DFT-PBEsol gives the band of the symmetric Si-H stretch of SiH3 bonded to Si (2 modes per cell) at the reacting site after the step Si2H6(g) → SiH3* + SiH3* (at the two atoms of one dimer (bare Si and bare Si)) on Si(001)-2×1 with adsorbed H on all spectator sites (2.4 nm² supercell) (remark: not checked against measurements; the product may have lower forms; rough, from few k-points) an absolute IR intensity A per cell (E ∥ surface, both directions summed) of 67 km/mol.

DFT-PBEsol predicts that the band of the antisymmetric Si-O stretch of O bonded to two Si (one mode per cell) at the reacting site after the step O-H* + SiMe3Cl → O-SiMe3* + HCl on amorphous SiO2 surface model (OH coverage = 4.1 nm⁻²) (1.5 nm² supercell) (remark: not checked against measurements; one small patch, and a learned potential made the glass; the product may have lower forms) has an absolute IR intensity A per cell (E-field perpendicular to the surface) of 280 km/mol.